Compound	Method	Result
Ni substituting for P in free-standing puckered monolayer black phosphorus	rev-vdW-DF2	stable charge state at midgap Fermi level 0.00 e
reaction MoCl$_{5}$(g) + Si$_{2}$Cl$_{6}$(g) → Mo(SiCl$_{3}$)Cl$_{4}$(g) + SiCl$_{4}$(g)	ωB97X-D3(BJ)	length of the new silicon–chlorine bond in the second reaction product 2.02 angstrom; Mayer bond index for the Si-Cl bond formed in the second product 1.25; Hirshfeld atomic charge of Si in the second reaction product 0.34 e